DFT results

LAK on r2SCAN geometries predicts that a Ga atom (neighbours O at 1.84, 1.84 and 1.86 Å; H at 1.63 Å; nearest metal In at 3.04 Å; 1.63 Å from the defect) at an O vacancy holding two H (charge 0; as two H on metals; the missing O was bonded to 2 In, 1 Ga and 1 Zn; nearest metals Ga at 1.7 Å, Zn at 2.1 Å, In at 2.5 Å, In at 2.8 Å and Ga at 2.9 Å) in amorphous InGaZnO4 of low density (5.53 g/cm³) (remark: such values missed their lab check; a learned potential made the glass) has a quadrupole coupling C_Q of ⁷¹Ga of -12.6 MHz and a field-gradient asymmetry η of 0.30.